First-principles data

MN15-L run on Pt2PdTe6 (P-31m) finished: mean density of states in a window of roughly ±0.4 eV centred on E_F = 0.371 states/eV per atom
r2SCAN+rVV10 run on Cr3Si-type PtTi3 finished: mean density of states in a window of roughly ±0.4 eV centred on E_F = 1.146 states/eV per atom